Calculated properties

hafnium titanium carbide (HfTiC2) (space group R-3m), (10-10) slab, 3.6 Å film by PBEsol => electron affinity 3.47 eV
W2S3Se (space group Pm), two-dimensional structure, 2 layers by r²SCAN+rVV10 (remark: doubtful) => electron affinity 3.73 eV
LaYO3 (space group P3m1), (11-20) surface, 7.6 Å film by PW91 => electron affinity 0.67 eV
YInSSe2, sheet by WC (remark: doubtful) => electron affinity 5.09 eV
germanium arsenide, two-dimensional structure by LDA => electron affinity 4.08 eV
calcium lanthanum aluminum oxide (CaLaAlO4) (space group I4mm), (100) slab, 3.7 Å film by HSE06@PBE => electron affinity 1.29 eV
In6TeSe3S2, two-dimensional structure by PBEsol (remark: doubtful) => electron affinity 4.48 eV
mercury zinc sulfide (HgZnS2) (space group R3m), (11-20) slab, 5.9 Å film by r2SCAN => electron affinity 4.17 eV
indium gallium nitride (InGaN2) (space group Pmc2_1), (010) slab, 17.5 Å film by PBE => electron affinity 4.59 eV
Sn3GeSe8 (space group P2/m), two-dimensional structure, 1 layer by PBE+D3(BJ) => electron affinity 5.39 eV
tin silicide (SnSi3) (space group R3m), (11-20) slab, 6.1 Å film, hydrogen-capped by HSEsol => electron affinity 3.20 eV
mercury zinc telluride (HgZnTe2) (space group R3m), (11-20) slab, 8.9 Å film by HSE06 => electron affinity 3.68 eV
thallium gallium aluminum phosphide (TlGaAlP3) (space group Imm2), (010) slab, 6.0 Å film by LDA => electron affinity 4.95 eV
GeCrTe3 (space group R-3), sheet, 2 layers by WC => electron affinity 4.52 eV
InGa5Se3Te2S, two-dimensional structure by PBEsol (remark: doubtful) => electron affinity 3.89 eV
yttrium oxyiodide (space group P4/nmm), two-dimensional structure, 3 layers by PBEsol => electron affinity 2.90 eV
InS (space group P-6m2), sheet, 2 layers by PBE+D3(BJ) => electron affinity 4.69 eV
GaInAsSb(11-20) slab (space group R3m), 6.6 Å film by WC => electron affinity 4.51 eV
Al6As5P(10-10) slab (space group P31m), 18.1 Å film by AM05 => electron affinity 3.81 eV
BaAg2SnSe4 (space group I222), (001) surface, 8.6 Å film by HSE06@PBE => electron affinity 3.96 eV
zinc blende SiGe(110) slab (space group F-43m), 3.9 Å film, hydrogen-capped by revTPSS => electron affinity 2.85 eV
magnesium zinc oxide (MgZn3O4) (space group Amm2), (010) slab, 11.7 Å film by PBEsol => electron affinity 5.88 eV
CdZnO2 (space group Cm), (010) surface, 6.8 Å film by r2SCAN => electron affinity 4.77 eV
polar orthorhombic zirconium dioxide(100) slab, 10.5 Å film by HSE06@PBE => electron affinity 3.10 eV [experiment: ZrO2 (phase not stated): electron affinity = 2.5 eV]